{"compound": "barium aluminum molybdenum oxide (Ba3Al2MoO9)", "space_group": "P-3m1", "system": "pressure: 4 GPa", "method": "DFT (PBEsol)", "cell volume per atom [A^3/atom]": 11.9}